DFT results

## Ag2RhCl6 [R-3], neutral Rh-on-Ag antisite, 36-atom cell
DFT (r2SCAN) results
DOS within ~0.4 eV of E_F: 0.603 states/eV per atom

## K2Pb2O3 [I213], neutral K vacancy, 28-atom cell, from the pure elements
SevenNet-0+D3(BJ) (machine-learned potential) results
formation energy E_f: 2.71 eV

## chalcopyrite CuGaTe2, Al_Cu center, 1/8 substitution
r2SCAN+SOC results
remark: doubtful: it includes the strain energy of another functional's geometry
substitutional energy: 1.51 eV

## monoclinic calcium vanadium oxide (Ca2V2O7) [C2/m]
DFT (PBEsol) results
mean high-frequency relative permittivity: 3.772
zero-frequency electronic refractive index (directional average): 1.942

## orthorhombic CsNa2Bi intermetallic [Pmmn]
DFT (r2SCAN) results
calculated max. energy gap near E_F: 0.389 eV
calculated HOMO-LUMO gap: 0.389 eV

## CdZn4S2Se3 [Imm2]
PBE0 results
calculated max. energy gap near E_F: 2.887 eV
calculated HOMO-LUMO gap: 2.887 eV

## Ti6CoS2 [P-62m], (10-10) surface, 17.3 Å film
DFT (PBEsol) results
work function Φ: 3.67 eV

## orthorhombic Cu2ZnSiS4 [Pmn21], Re_Si center, 1/4 substitution
evGW0@r2SCAN results
calculated max. energy gap near E_F: 0.999 eV
calculated HOMO-LUMO gap: 0.999 eV
lab value: undoped Cu2ZnSiS4 (wurtz-stannite, Pmn21): band gap 2.99 eV (indirect, E perpendicular to c, extrapolated to 0 K)

## tetragonal Sc5CSe4 [I4/m], Va_Sc[0] center (6-fold site), supercell of 30 atoms
DFT (r2SCAN) results
DOS within ~0.4 eV of E_F: 0.427 states/eV per atom

## MnFe4 [R-3m]
WC results
DOS within ~0.2 eV of E_F: 1.026 states/eV per atom
DOS spin polarization near E_F: 50.35 %
largest on-site spin moment: 2.092 μ_B

## tetragonal SrMg4Pd2 intermetallic [P42/mnm], Au_Pd center, 1/8 substitution
hybrid DFT (HSE06) results
DOS within ~0.4 eV of E_F: 0.357 states/eV per atom

## LiTlSe2 [I-42d], (110) surface, 8.4 Å film
WC results
IP: 5.88 eV

## Ti6In2N [P-3m1], (10-10) surface, 5.1 Å film
DFT (PBEsol) results
DOS within ~0.2 eV of E_F: 1.741 states/eV per atom

## tetragonal MgY2Au intermetallic [P4/mmm], (110)-oriented surface, 10.4 Å thick film
HISS+SOC results
calculated bandgap: 0.00 eV

## orthorhombic yttrium aluminum carbide (YAlC) [Cmcm], (110)-oriented surface, 6.5 Å thick film
DFT (r2SCAN) results
DOS within ~0.2 eV of E_F: 0.294 states/eV per atom

## hexagonal scandium iridium silicide (ScIr6Si4) [P-6m2], Va_Ir[0] center (11-fold site), 33-atom host supercell, chemical potentials taken from the elemental phases
hybrid DFT (HSE06) results
remark: doubtful: it includes the strain energy of another functional's geometry
formation energy E_f: 2.29 eV

## In2CdGeSe4 [I-42m]
hybrid DFT (HSE06) results
ΔH_f: -0.42 eV/atom

## monoclinic Tl2BiAsTe4 [P2/m], Ge_As center, 1/4 substitution
hybrid DFT (HSE06) results
substitutional energy: 0.05 eV

## Mg4IrCu [P4/mmm]
DFT (r2SCAN) results
DOS within ~0.4 eV of E_F: 0.271 states/eV per atom

## monoclinic rubidium cadmium zinc sulfide (Rb2CdZn2S4) [C2/m], (010)-oriented surface, 5.8 Å thick film
hybrid DFT (HSE06) results
calculated minimum direct band gap: 1.399 eV

## SrCaAuAl [Amm2], (110) surface, 7.8 Å film
hybrid DFT (HSE06) results
work function Φ: 3.08 eV

## trigonal vanadium molybdenum carbide (VMoC) [P3m1], Va_Mo[0] center, supercell of 27 atoms
HSE12s results
DOS within ~0.4 eV of E_F: 0.387 states/eV per atom

## scheelite-type BaMoO4 [I41/a], Rh substituting for Mo, 1 in 4
HISS results
remark: doubtful
calculated max. energy gap near E_F: 2.336 eV
lab value: undoped BaMoO4 (scheelite, I41/a): optical gap 4.47 eV (powder, ball-milled 30 min at 850 rpm, crystallite size 27 nm, UV-Vis absorption)

## monoclinic lead cadmium tin sulfide (PbCdSn2S4) [C2/m]
DFT (PBEsol) results
remark: doubtful: the gap is so narrow that the bands may be inverted
hole conductivity effective mass (directional harmonic mean): 0.212 mₑ